Crystal  Space group  System  Method  Remark  Incompressibility [GPa]
CsK2Cl3  P-3m1  -  PET-MAD-S 1.6+D3(BJ) (machine-learned potential)  -  18
Ba4Sr3MgGe4  Pm  -  PET-OMat-S (machine-learned potential)  -  25
Cd2ZnTe3  P3m1  -  PBEsol  -  44
RhCo3N  Pm-3m  -  PBEsol  -  243
Nb3Mo2Co  Cmmm  -  MACE-MPA-0 (machine-learned potential)  -  220
LaHBrI  P-3m1  at the lattice parameters of YHBrI  rev-vdW-DF2  -  46
MnCo3Ga4  P4/mmm  -  PBEsol  -  178
CoNi4Si10  C2/m  -  PET-OMat-S (machine-learned potential)  -  144
Mn2FeZn3  P4/mmm  -  SevenNet-l3i5 (machine-learned potential)  not the ground state  108
Mg2CdZnSe4  I-42m  -  PET-OMat-S (machine-learned potential)  -  48
Sr2Au6Sn  Fm-3m  -  PET-MAD-S 1.6 (machine-learned potential)  -  67
TiNb4C4  I4/m  -  PET-MAD-S 1.6 (machine-learned potential)  -  214
Cs2PdO2  Immm  -  r2SCAN  -  57
NaCl-type neptunium monophosphide  -  -  PBEsol  -  104
CsLaCdCl6  P312  -  MACE-MPA-0 (machine-learned potential)  -  9
CsNbS2  P-6m2  -  PBEsol  -  76
Hg2Zn4SeTe5  P3m1  -  PET-OMat-S (machine-learned potential)  -  39
YSc2Al2N5  R3m  -  PET-OMAD-S (machine-learned potential)  -  202
HfZrAl  P63/mmc  -  vdW-DF  -  105
Zr2NbCo2  Immm  -  HISS  -  170
CsAuC2  P42/mmc  -  PET-OMat-S+D3(BJ) (machine-learned potential)  -  26
B1 titanium monoxide  -  -  MACE-MPA-0 (machine-learned potential)  -  218
TiTaIrCo5  Pmm2  -  PBEsol  -  269
Ta2ZnC  R-3m  -  PET-OMAD-S (machine-learned potential)  -  182
K3SF  Pm-3m  -  PET-OMat-S (machine-learned potential)  -  23
TaNi2P2  P-3m1  -  SevenNet-l3i5 (machine-learned potential)  -  178
CaScAl6  P4/mmm  -  PET-OMat-S (machine-learned potential)  -  67
Zn2MnPN4  Amm2  -  r2SCAN  -  190
Ti2Si  I4/mcm  -  PBEsol  -  149
Cu7Cd  Fm-3m  -  r2SCAN  -  143
TiTaFeCo  F-43m  -  EAM (force field)  -  162
Pb2Pt2SSe3  P4mm  -  PBEsol  -  69